Simulation summary

scalar-relativistic PBE0 predicts that the isolated neutral He–Bi diatomic system (lowest-energy state found, with respect to the isolated atoms) (remark: not checked against measurements; lacks spin-orbit coupling, which matters here) has an interaction energy (2 Å apart) of 1.508 eV, an interaction energy (2.2 Å apart) of 0.855 eV, an interaction energy (2.4 Å apart) of 0.483 eV, an interaction energy (2.6 Å apart) of 0.271 eV, an interaction energy (2.8 Å apart) of 0.151 eV and an interaction energy (3 Å apart) of 0.083 eV.
r2SCAN+rVV10 predicts that the etch step Cl2(g) → Cl (on 1 Ga and 1 N) + Cl (on 1 Ga) (Cl2 breaking its Cl-Cl bond) on GaN(101̄0) at zero adsorbate coverage (periodic surface cell, 0.99 nm² in area) has a zero-point correction to the adsorption energy before reaction of 0.02 eV and a zero-point correction to the reaction energy (from the separated reactants to the product) of 0.03 eV.
PBE0-D3(BJ) predicts that the gas-phase reaction AsCl3 + HF → AsFCl2 + HCl has a magnitude of the transition state's imaginary frequency of 149 cm-1, a F-H distance in the transition state (breaking bond) of 0.987 Å, a As-Cl distance in the transition state (breaking bond) of 2.519 Å, a Cl-H distance in the transition state (forming bond) of 1.816 Å and a As-F distance in the transition state (forming bond) of 2.218 Å.
HSE06-D3//r2SCAN+rVV10 gives BuOH adsorbed on amorphous HfO2 with 6.7 OH per nm² (coverage 0.84 per nm², intact) (remark: not checked against measurements; one small patch, and a learned potential made the glass) an adsorption energy (negative if bound) of -1.43 eV.
rev-vdW-DF2 predicts that Hf(HBr)NBr₃ adsorbed on HfN(100) exposing both Hf and N atoms (remark: the program warned about an electronic state) has a shortest bond from adsorbate Hf to surface N of 2.20 Å, a shortest bond from adsorbate Hf to surface Hf of 3.02 Å, a shortest bond from adsorbate Br to surface Hf of 2.75 Å, a shortest bond from adsorbate N to surface Hf of 1.98 Å, a longest Hf-Br bond length within the adsorbate of 2.97 Å and a Br-H bond length within the adsorbate of 1.44 Å.
r2SCAN-D4//ωB97X-D3(BJ) predicts that gaseous Al(EtCp)Me2 (name: (ethylcyclopentadienyl)dimethylaluminium) (remark: not checked against measurements) has a vertical ionization energy of 7.53 eV and an adiabatic ionization energy of 7.37 eV.
DFT (r2SCAN) gives an In atom (bonded to 5 O; 3.86 Å from the defect) at interstitial H (charge -1; as a hydroxyl; nearest metals Ga at 2.3 Å, Zn at 2.4 Å, In at 2.6 Å, Zn at 2.9 Å and In at 3.0 Å) in low-density a-InGaZnO₄ model with ρ = 4.75 g·cm⁻³ (remark: such values missed their lab check, which had only other elements; a learned potential made the glass; metals trap two of the electrons, and in HSE06 such forms are almost never as stable as charge +1; the sign means little, as η is near 1) a quadrupole coupling C_Q of ¹¹⁵In of 195 MHz and a field-gradient asymmetry η of 0.99.
ωB97X-D3(BJ) predicts that gaseous InCl2(NEtMe)⁻ (doublet, anion of: dichloro(ethylmethylamido)indium) has a Hirshfeld charge on the In atom of 0.27 e, a Hirshfeld charge on each Cl atom of -0.42 e, a Hirshfeld charge on the ethylmethylamido ligand of -0.42 e, a Hirshfeld spin population on the In atom of 0.64, a Hirshfeld spin population on each Cl atom of 0.08 and a Hirshfeld spin population on the ethylmethylamido ligand of 0.19.
CCSD(T)//ωB97X-D3(BJ) gives CF₃SO₃H → CF₃SO₂ + OH (gas phase) (parent molecule: trifluoromethanesulfonic acid) (remark: not checked against measurements) a bond dissociation energy at 0 K of 3.79 eV.
optB88-vdW//rev-vdW-DF2 predicts that CCN* → CN* + C* on Al/Co-terminated CoAl(110) (remark: the same calculation in rev-vdW-DF2 missed its lab check) has an activation barrier from the adsorbed reactant of 1.19 eV.
r2SCAN+rVV10 gives Si(nPr)Cl3 adsorbed on Mo(110), with half a layer of O in threefold hollows (2×1) (molecular adsorption, coverage 0.89 nm⁻²) (remark: at best metastable, as a reacted form is lower in r2SCAN+rVV10) a net Bader charge on the adsorbate of 0.01 e and a work function change on adsorption of -0.47 eV.
r2SCAN+rVV10//rev-vdW-DF2 gives the reaction Ta(HN(CH3)2)(N(CH3)2)4N* → Ta(N(CH3)2)4N* + HN(CH3)2* on N-terminated ε-TaN(10-11) (remark: the same calculation in rev-vdW-DF2 missed its lab check) an activation barrier from the adsorbed reactant of 0.15 eV.
hybrid DFT (HSE06) predicts that C on Si's site next to interstitial Cu in alpha-quartz SiO2 (P3221) (charge +2, spin 1/2, about C1 symmetry, nucleus: C with 3 O at 1.27 to 1.30 Å, part of the defect, 3.39 Å from the atom with the most spin) has an isotropic ¹³C hyperfine coupling a of -0.04 MHz, an axial ¹³C hyperfine coupling b (A∥ = a + 2b) of 0.49 MHz and a net spin on the atom (in its Voronoi cell) of 0.000 electrons.
r2SCAN+rVV10 gives NH adsorbed on fluorinated α-Al2O3(0001), with 15.3 bridging F per nm² (coverage 0.73 per nm², intact) (remark: at best metastable, as a reacted form is lower in r2SCAN+rVV10) a shortest nonbonded distance from adsorbate N to surface F of 2.93 Å and a largest change in N-H bond length on adsorption of 0.000 Å.
DFT (r2SCAN) gives an O atom (bonded to 1 In, 1 Ga and 1 Zn at 1.84 to 2.20 Å) in amorphous In-Ga-Zn-O (In:Ga:Zn = 2:2:1) (sample 7, generated by quenching, no defect introduced) (remark: such values missed their lab check; a learned potential made the glass) a quadrupole coupling C_Q of ¹⁷O of -3.26 MHz and a field-gradient asymmetry η of 0.78.
r2SCAN+rVV10 on r2SCAN geometries predicts that one extra Ga atom in organosilicate glass (SiCOH) with a 1:1 methyl:Si ratio (E_F = E_g/2 above the VBM) (remark: not checked against measurements; the glass is a bond-switching model) has a most stable charge state of 1 e.
r2SCAN+rVV10 gives the band of the symmetric Si-C stretch of CH3 bonded to Si (mixed with the bend of NH bonded to two Si; one mode per cell) at the reacting site after the step N-H* + SiMe3(NMe2) → N-SiMe3* + HNMe2 on Si(100)-(2×1) with coadsorbed NH₂ and H (one pair per dimer, all NH₂ along one edge of the dimer row) (computational cell 1.2 nm² in area) (remark: not checked against measurements; this method's intensities are noisy on Si and Ge, and weak ones by twofold or more; the product may have lower forms) an infrared intensity (per cell, field normal to the surface) of 0.1 km/mol.
DFT (r2SCAN) gives Mo₃NiB₃ (Cmcm) (r2SCAN-relaxed structure, a < b < c) a mean Fermi velocity of 4.36 ×10⁵ m/s.
RPBE//rev-vdW-DF2 gives chd (1,3-cyclohexadiene) adsorbed on Ru(101̄5) (1.35 nm² cell, chd: 1,3-cyclohexadiene) (remark: not checked against measurements; at best metastable in rev-vdW-DF2) a mean adsorption energy per adsorbate (negative if bound) (2.2 per nm²) of -0.94 eV.
harmonic transition-state theory on rev-vdW-DF2 predicts that cleavage of oxygen from surface-bound CH₃O, with CH₃ and O both staying adsorbed, on C54-TiSi₂(111) terminated by silicon (remark: this method missed its lab check on barriers; a lower minimum than the products' lies just after the saddle) has a log10 of the backward rate constant in s⁻¹ (300 °C, per site at unit coverages) of -6.7.
r2SCAN + a Boltzmann size-effect model gives ScCu2Si2 (I4/mmm) ((001) top surface, current in that plane and perpendicular to [100], single crystal with fully diffuse surfaces) (remark: not checked against measurements; its bulk resistivity comes from a calculation that missed its lab check) a square-wire resistivity at 295 K (5 nm wide) of 47.7 μΩ cm, a square-wire resistivity at 295 K (10 nm wide) of 28.5 μΩ cm and a square-wire resistivity at 295 K (20 nm wide) of 18.6 μΩ cm.
harmonic transition-state theory on rev-vdW-DF2 gives the dissociation step C2_ads → 2 C_ads on Co(0001) (remark: this method missed its lab check on barriers) a log10 of the forward rate constant in s⁻¹ (200 °C) of -2.0, a log10 of the forward rate constant in s⁻¹ (300 °C) of 0.7, a log10 of the forward rate constant in s⁻¹ (400 °C) of 2.5 and a log10 of the backward rate constant in s⁻¹ (300 °C, per site at unit coverages) of 3.2.
DFT (r2SCAN) gives Si on Ga's site in β-Ga2O3 (C2/m) (in its lowest form at each charge) (remark: not checked against measurements) a relaxation volume (charge +1, Fermi level at the valence band top) of -4.6 Å³, a relaxation volume (charge +1, Fermi level at the conduction band bottom) of 2.6 Å³, a slope of the formation energy with tensile biaxial strain in the (001) plane (charge +1, Fermi level at the valence band top) of 62 meV/% and a slope of the formation energy with tensile strain under uniaxial stress along [100] (charge +1, Fermi level at the valence band top) of 5 meV/%.
r2SCAN on HSE06 geometries predicts that N on O's site next to a vacancy of Zn in wurtzite ZnO (P63mc) (charge 0, spin 1/2, about C1 symmetry, nucleus: Zn with 4 O at 1.93 to 2.07 Å, 2.9 Å from the atom with the most spin) (remark: this charge is never the stable one) has a quadrupole coupling eQVzz/h of ⁶⁷Zn of 23.7 MHz and a net spin on the atom (in its Voronoi cell) of 0.003 electrons.